Computed values

ordered LaIn0.75Ga0.25 (space group Pmm2) / DFT (r2SCAN) / N(EF) 0.57 per eV per atom
Ni2CoY2 (space group Immm) / DFT (r2SCAN) / N(EF) 0.64 per eV per atom
AlRh4Y2Ge3 (space group P-4m2) / DFT (r2SCAN) / N(EF) 0.74 per eV per atom
RuCo2La (space group R-3m) / DFT (r2SCAN) / N(EF) 0.78 per eV per atom